First-principles data

compound; symmetry; system; functional; remark; result
HfO8Zr3; P-42m, #111; -; DFT-PBEsol; -; lowest optical phonon at the zone centre (negative if imaginary) 98.52 cm⁻¹
Ag5Zn8; I-43m, #217; -3% uniaxial strain along [111]; DFT-PBEsol; -; uniaxial stress, positive in tension -3.785 GPa
CuAu-type GaInP2; -; -; DFT-PBE; -; bulk modulus 67 GPa
scheelite-type hafnium germanate; -; -; mBJ; doubtful; hole mass (harmonic mean over directions) 1.669 m_e
brownmillerite In2O5Sr2; -; -0.8% uniaxial strain along [100]; TPSS; -; computed smallest direct gap 1.159 eV
CdMnO4Zn2; Pm, #6; on the lattice of MgCdZn2O4; DFT-PBE; -; "density of states within about 0.2 eV of the Fermi level 0.121 states/eV per atom; spin polarisation near the Fermi level 73.20 %; largest spin moment on one atom 4.233 μB"
AsGa3PSb; P3m1, #156; +1.5% biaxial strain in the (0001) plane; DFT (LDA); -; "density of states within about 0.2 eV of the Fermi level 0.032 states/eV per atom; energy relative to the unstrained cell 4.954 meV/atom; mean in-plane stress, positive in tension 2.204 GPa"
ZrNbC2; R-3m; -; DFT-PBEsol; -; volume 11.8 Å³ per atom